First-principles data

reaction Ti(CH3CH(CH2)CH3)I3* + H* → TiI3* + CH3CH(CH3)CH3* on Al-terminated γ-TiAl(110) by RPBE//rev-vdW-DF2 (remark: may include the slab's own magnetism; a lower path, on which other bonds change too, may exist) -> activation barrier from reactants adsorbed at infinite separation 1.39 eV
otherwise H-passivated Si(001)-2×1 surface, reaction SiH2CH3* → SiH* + CH4(g) (elimination from an adsorbed fragment; the group's CH3 leaves with one of its own H atoms) at the two atoms of one dimer (Si-SiH2CH3 and Si-H), slab model with a 2.36 nm² lateral cell by transition-state theory on ωB97M-V//r2SCAN+rVV10 with a CCSD(T) cluster correction (remark: not checked against measurements) -> log10[k(400 °C)/s⁻¹] -8.0, log10[k(600 °C)/s⁻¹] -3.1, log10[k(800 °C)/s⁻¹] 0.0, log10[k(1000 °C)/s⁻¹] 2.2
PtAl (P213), free-standing 1.71 nm thick (100) film, 14 atomic layers, both faces Al/Pt-terminated and cut 0.92 Å above the next Al/Pt layer by PBEsol on rescaled r2SCAN geometries (remark: not checked against measurements) -> per-atom excess energy E_exc vs. bulk (0 K) 0.174 eV atom⁻¹, excess energy per unit nominal surface area at 0 K 1.65 J m-2
tetragonal (P42/nmc) phase of HfO₂ doped with In on 6.25% of cation sites, with 1.56% of the O sites vacant for charge compensation, Hf₃₀In₂O₆₃ SQS supercell, one configuration, matched to the polar phase's (001) plane at -2% biaxial strain, own lowest-energy orientation by r2SCAN+rVV10 (remark: not checked against measurements; the tetragonal cell is distorted, and is tetragonal only on average) -> shortest pseudocubic lattice parameter 4.928 Å, b_pc (a_pc ≤ b_pc ≤ c_pc) 5.127 Å, longest edge of the pseudocubic cell 5.131 Å
Br/RuAl(110) with 12.0 Br atoms nm⁻² adsorbed on the originally clean surface, periodic surface cell, 1.00 nm² in area by rev-vdW-DF2//r2SCAN+rVV10 (remark: a rebuilt layer, which a real surface needn't reach; r2SCAN+rVV10 missed its lab check on level shifts; r2SCAN+rVV10's magnetism here may be an artefact) -> electron work function 6.32 eV, work function shift with respect to the unmodified surface 1.39 eV
an isolated pair of neutral Ar and Mo atoms, lowest electronic state found, relative to the separate atoms by scalar-relativistic Hartree-Fock (remark: not checked against measurements) -> pair interaction energy at an interatomic distance of 1.2 Å 60.71 eV, pair interaction energy at an interatomic distance of 1.3 Å 42.41 eV, pair interaction energy at an interatomic distance of 1.4 Å 30.04 eV, pair interaction energy at an interatomic distance of 1.5 Å 21.45 eV, pair interaction energy at an interatomic distance of 1.6 Å 15.42 eV, pair interaction energy at an interatomic distance of 1.8 Å 7.963 eV
electron-impact ion-pair formation from gas-phase CoOF giving CoF⁺ and O⁻ by r2SCAN-D4//ωB97X-D3(BJ) (remark: not checked against measurements) -> 0 K thermochemical limit for the reaction 12.32 eV
a-InGaZnO₄ model prepared by cooling at 270 K/ps, O atom (bonded to 2 In and 1 Zn at 1.93 to 2.08 Å), quenched structure 6, no defects by HSE06 on r2SCAN geometries (remark: such values missed their lab check; a learned potential made the glass) -> nuclear quadrupole coupling constant C_Q of ¹⁷O 5.15 MHz
Ru atom dissolved interstitially in amorphous SiOCN with 11% H content, in the +3 charge state, mean over the most stable site of each cell by r2SCAN (remark: this method missed its lab check; the glass is a bond-switching model) -> d_NN of Ru 1.99 Å
a-InGaZnO (In:Ga:Zn = 2:1:1), O atom (neighbours In at 2.06 Å (which has 5 O), In at 2.13 Å (4 O), In at 2.25 Å (6 O), In at 2.38 Å (5 O); 2.56 Å from the defect) at interstitial H (charge -1; as H on metal; nearest metals In at 1.9 Å, In at 2.0 Å, Ga at 3.2 Å, Ga at 3.3 Å and In at 3.3 Å) by HSE06 on r2SCAN geometries (remark: such values missed their lab check; a learned potential made the glass; usually not the lowest form at this charge) -> nuclear quadrupole coupling constant C_Q of ¹⁷O 1.58 MHz, quadrupolar asymmetry parameter η_Q 0.17
monoclinic (P21/c) ZrO2 with Y on 9.38% of the cation sites and V on 9.38% of the cation sites, stress-free, one quasi-random Zr26Y3V3O64 cell by LDA -> mean static k value at fixed strain 23.1, minimum principal value of the static relative permittivity tensor at fixed strain 18.5, intermediate principal value of the clamped static dielectric tensor 24.6, highest principal static relative permittivity at constant strain 26.1
LiAg2Ge (Fm-3m) by HSE06 (remark: not checked against measurements) -> S_F, summed over both spins 26.2 Å⁻², mean Fermi velocity v_F 12.3 ×10⁵ m/s, electronic density of states at the Fermi energy, N(E_F) 0.216 states/(eV atom)
an adlayer of CHC on Si-terminated ZrSi2(021) (axes c < a < b), 0.92 nm² cell by r2SCAN+rVV10//rev-vdW-DF2 (remark: not checked against measurements; the surface itself rearranges) -> mean energy of formation per adsorbate from CH₄(g) and H₂(g) at 9.8 per nm² 3.49 eV, mean energy of formation per adsorbate from CH₄(g) and H₂(g) at 12.0 per nm² 3.81 eV
methyl-terminated OSG (SiCOH) with Me/Si ≈ 0.67 (Si₂₇C₁₈O₄₅H₅₄ cell), one CO2 molecule, transition state at a single cell's bottleneck: centre to nearest atom of the empty glass 1.68 Å, shortest guest–glass separation O···H 2.33 Å by r2SCAN+rVV10 (remark: the glass is a bond-switching model) -> net molecular charge (Bader) -0.03 e, maximum intramolecular bond distance 1.168 Å, Δr_max of the host atoms 1.21 Å, ΔE_strain of the amorphous host 0.29 eV
one Li atom on free-standing monolayer 1T-PtSe2 with one Pt vacancy by HSE06+rVV10 on r2SCAN+rVV10 geometries (remark: not checked against measurements; a trap on the path costs more to leave) -> energy barrier for penetration through the sheet from above, measured from the landing site 0.46 eV, penetration barrier from below, relative to the landing site 0.79 eV
zinc-blende Si₀.₅Ge₀.₅, Ge-site B neighboring a Si vacancy, an ordered alloy, charge -1, spin 1, about C3v symmetry, nucleus: Si with 4 Ge at 2.40 to 2.42 Å, 2.42 Å from the atom with the most spin, mean of 3 alike by PBEsol on HSE06 geometries (remark: the ground state is unsure) -> ∫(ρ↑ − ρ↓) dV over the atom's Voronoi cell 0.030 electrons
gas-phase ion-pair formation e⁻ + ZnMeCl → ZnCl⁻ + CH3⁺ + e⁻ by ωB97M-V//ωB97X-D3(BJ) (remark: not checked against measurements) -> 0 K thermochemical limit for the reaction 10.81 eV
amorphous HfO2 with 6.7 OH per nm², tetrakis(dimethylamido)hafnium adsorbed on a full inhibitor layer of methoxytrimethylsilane (bound by SiMe3(OMe) + H* → SiC3H9* + CH4O; 2.5 per nm²), less one molecule per cell,, 1.19 nm² cell by transition-state theory on ωB97M-V//r2SCAN+rVV10 (remark: not checked against measurements; one patch of a glass that a learned potential made; with estimated vibrations) -> Arrhenius parameter E_a of molecular desorption at 250 °C 1.01 eV, base-10 logarithm of the rate constant for desorption of the intact molecule in s⁻¹ at 150 °C 7.0, base-10 logarithm of the rate constant for desorption of the intact molecule in s⁻¹ at 250 °C 9.3, base-10 logarithm of the rate constant for desorption of the intact molecule in s⁻¹ at 350 °C 10.9
Cu_4 cluster on graphene, most favorable adsorption geometry found, cluster unreacted with the surface by PBEsol (remark: the same calculation in r2SCAN+rVV10 missed its lab check) -> binding energy per atom relative to isolated adatoms (positive = bound) 1.49 eV, E_detach (one atom to an isolated adatom) 1.97 eV, energy per atom above the bulk-metal reference 2.04 eV, binding energy per atom relative to free atoms (positive = bound) 2.04 eV, fragmentation energy into adsorbed clusters of 2 and 2 atoms 1.43 eV
a Si dangling bond (backed by one Ge, one O and one Si) near the interface of HfO2/SiO2 on Si0.75Ge0.25(001) strained to Si, 0.6 Å into the Si0.75Ge0.25 from interface 1, the upper (001) face of Si0.75Ge0.25 against SiO2, total charge 0, reaction: Si-H + NH3 → Si-NH2 + H2 by HISS (remark: one path at one site in one model; the molecule starts bonded to another atom; an end point may not be fully relaxed; more than one step, with one saddle converged; not checked against measurements) -> activation barrier in the forward direction 3.99 eV
oxygen vacancy in amorphous In–Zn–O (In:Zn = 1:2), 156-atom supercell, sample 5 by r2SCAN (remark: a learned potential made the glass; not checked against measurements) -> ⟨E⟩ over all locally relaxed O sites minus E of the most stable configuration found, charge state +2 1.18 eV, standard deviation of the site-resolved energy over all O sites for q = +2, each only locally relaxed 0.62 eV
gas-phase dissociative ionization e⁻ + BMe2(OSiH3) → BMe(OSiH3)⁺ + CH3 + 2 e⁻ by B2GP-PLYP-D3(BJ)//ωB97X-D3(BJ) (remark: not checked against measurements) -> 0 K thermochemical limit for the reaction 9.73 eV
cleavage of chain-like *C6 into *CCCC and *C2 on the Si-terminated (110) facet of Mo₃Si, chain-C6: a chain of bare carbon atoms by harmonic transition-state theory on rev-vdW-DF2 (remark: this method missed its lab check on barriers) -> log10 of the forward rate constant in s⁻¹ at 200 °C 1.8, log10 of the forward rate constant in s⁻¹ at 300 °C 3.9, log10 of the forward rate constant in s⁻¹ at 400 °C 5.3, log10 of the site-normalized backward rate constant in s⁻¹ at unit coverages, 300 °C 3.8
electron-impact cracking of RhCl₄ gas to RhCl₃⁺ + Cl + 2e⁻ by B2GP-PLYP-D3(BJ)//ωB97X-D3(BJ) (remark: not checked against measurements; a ground state's spin is unsure) -> 0 K thermochemical limit for the reaction 11.82 eV
gas-phase reaction B(SiMe3)Cl2 → BCl2 + SiMe3 by a collision-limit estimate on CCSD(T)//PBE0-D3(BJ) (remark: not checked against measurements) -> upper-limit estimate of log10(k_∞ / s⁻¹) at T = 200 °C -22.8, upper-limit estimate of log10(k_∞ / s⁻¹) at T = 300 °C -15.6, upper-limit estimate of log10(k_∞ / s⁻¹) at T = 400 °C -10.6
amorphous Si₄₄N₆₂H₂₆ (a model of SiN:H at 20 at.% H concentration), one He atom, most favorable site in one cell, center to nearest glass atom 2.11 Å before insertion, shortest contact after insertion 2.13 Å for He–H by PBE0-D3(BJ) on r2SCAN+rVV10 geometries (remark: not checked against measurements; the glass is a bond-switching model) -> ΔE_sol (free gas → dissolved state, negative if exothermic) 0.03 eV
CO on NH-terminated TiN(111), with 1 ML NH in the next-layer N sites, undissociated, 1.08 molecules/nm² by RPA@PBEsol//r2SCAN+rVV10 (remark: not checked against measurements; an idealized termination; a bond of the surface opens) -> adsorbate binding energy E_b (more negative = stronger binding) -0.22 eV
gas-phase dissociation BCl(NEtMe) → B(NEtMe) + Cl by CCSD(T)//ωB97X-D3(BJ) (remark: not checked against measurements) -> bond strength (BDE, 0 K) 3.64 eV
1T-PtSe₂-monolayer-supported Co3 cluster, energetically best mounded or standing shape by r2SCAN+rVV10 -> d_min(Co-Co) in the cluster 2.28 Å, shortest distance to a surface Se atom 2.36 Å, cluster charge by Bader (QTAIM) partitioning 0.80 e, net Hirshfeld spin moment of the cluster 5.9 Bohr magnetons, E_adh (vs. isolated cluster at its as-adsorbed geometry, positive if bound) 3.42 eV
an intermediate of the gas-phase ligand exchange MoO2F2 + AlI3 → MoO2FI + AlFI2, singlet, with both the old and the new bonds by r2SCAN-D4//ωB97X-D3(BJ) (remark: not checked against measurements) -> ΔH(298 K) relative to separated reactants -93.6 kJ/mol
gas-phase reaction Sc(Me-amd)3 → Sc(Me-amd)2 + Me-amd, Me-amd: N,N'-dimethylacetamidinate by a collision-limit estimate on r2SCAN-D4//PBE0-D3(BJ) with Lindemann falloff (remark: not checked against measurements) -> common logarithm of an upper bound to k in s⁻¹ at 300 °C, N₂ bath gas at 100 Pa -19.7
methylated a-SiO₂ representing SiOCH, with surface densities of 2.8 nm⁻² for Si-CH₃ and 1.4 nm⁻² for OH, reaction O-H* + Al(iBu)3 → O-Al(iBu)2* + isobutane (Al(iBu)3 = triisobutylaluminium), 1.45 nm² of surface per supercell by ωB97M-V//r2SCAN+rVV10 (remark: r2SCAN+rVV10 missed its lab check on barriers; crowded by its periodic images; one patch of a glass that a learned potential made; the slab may have a lower form) -> activation barrier from the adsorbed state 0.45 eV